At the r2SCAN+rVV10 level, K3P11 (Pbcn, no. 60) (at 300 K) shows an intragrain lattice thermal conductivity along a for a grain size of 100 nm of 0.43 W/m-K, a b-axis κph within one 100 nm crystallite of 0.42 W/m-K and a lattice thermal conductivity κL of an individual 100 nm crystallite along the c axis of 0.40 W/m-K.

According to r2SCAN+rVV10, BaAl2Se2S2 (Cccm) (at 300 K) has an intragrain lattice thermal conductivity along a for a grain size of 100 nm of 2.9 W/m-K, a b-axis κph within one 100 nm crystallite of 1.7 W/m-K and a lattice thermal conductivity κL of an individual 100 nm crystallite along the c axis of 1.1 W/m-K.

According to DFT-r2SCAN, Mn2SrAs2 (I4/mmm, no. 139) (at 600 K) has an intragrain lattice thermal conductivity along a for a grain size of 100 nm of 1.6 W/m-K, a b-axis κph within one 100 nm crystallite of 1.6 W/m-K and a lattice thermal conductivity κL of an individual 100 nm crystallite along the c axis of 0.70 W/m-K.

At the r2SCAN+U level, VMnSbO6 (Pbcn, no. 60) (at 600 K) shows an intragrain lattice thermal conductivity along a for a grain size of 100 nm of 3.4 W/m-K, a b-axis κph within one 100 nm crystallite of 1.7 W/m-K and a lattice thermal conductivity κL of an individual 100 nm crystallite along the c axis of 4.6 W/m-K.